Computed values

| Crystal | System | Theory | Remark | Harmonic frequency [cm^-1] |
|---|---|---|---|---|
| α-quartz SiO2 | defect pair of S replacing O and B replacing Si, charge 0, C1 symmetry, local vibrational mode: the highest of 4, mainly a stretch of O-B | PBEsol at r2SCAN's lattice | its lab check passed, but had no case like this | 1227 |